Simulation summary

hydroxylated α-Al2O3(0001), with 15.3 bridging OH per nm², surface O atom (bonded to H and 2 Al, and to Al of the adsorbate; level with the adsorbate-free surface's top heavy atom) beside the adsorbed product of the step O-AlMe(OiPr)* + H2O → O-Al(OH)(OiPr)* + CH4 (earlier: AlMe2(OiPr) monomer binds at O-H and loses Me as CH4), coverage 0.73 per nm²
functional: r²SCAN+rVV10
remark: the product may have lower forms
O–H bond length: 0.97 Å
length of the shortest oxygen–aluminum bond: 1.86 Å
longest O-Al bond distance: 2.00 Å
distance from surface O to the bonded Al atom of the adsorbate: 2.06 Å

HCl-exposed a-HfO<sub>2</sub> (initially 6.7 OH/nm²), HCl uptake 1.7 nm⁻², 1.20 nm² supercell
functional: rev-vdW-DF2//r²SCAN+rVV10
remark: a rebuilt layer, which a real surface needn't reach; one patch of a glass that a learned potential made
vacuum level shift relative to the unmodified surface, referenced to the electrostatic potential deep in the slab: 0.76 eV